DFT results

Within r2SCAN+rVV10, CsBa3(CN2)(N3)F4 in P-421m is found to have a formation energy of -2.15 eV/atom.
Within r2SCAN, rhombohedral Bi2O3 in R3 is found to have a formation energy of -1.25 eV/atom. As measured, Bi2O3 (monoclinic, P21/c) has a formation enthalpy of -574 kJ/mol, or -1.19 eV/atom (298 K).
Within r2SCAN, monoclinic Pd4Ca4GeSb in C2/m is found to have a formation energy of -0.85 eV/atom.
orthorhombic Fe6HfGe6 in Immm was studied in r2SCAN, where its formation energy equals -0.16 eV/atom.
Within r2SCAN, monoclinic UZnO4 in P21/c is found to have a formation energy of -2.69 eV/atom.
Within r2SCAN+rVV10, tetragonal Be3TeSe2 in I-4m2 is found to have a formation energy of -0.75 eV/atom.
Within r2SCAN, cubic ordered K0.125Na0.875 in Fm-3m is found to have a formation energy of 0.02 eV/atom.
cubic SnCs4F3 in I-43m was studied in r2SCAN, where its formation energy equals -2.20 eV/atom.